Simulation summary

Task: estimate the r2SCAN with HSE06's shift result for 91.9HfO<sub>2</sub>·8.1Al<sub>2</sub>O<sub>3</sub> glass (remark: a learned potential made the glass).
Answer: computed Tauc band gap 5.530 eV and index of refraction (n) for 633 nm light 2.042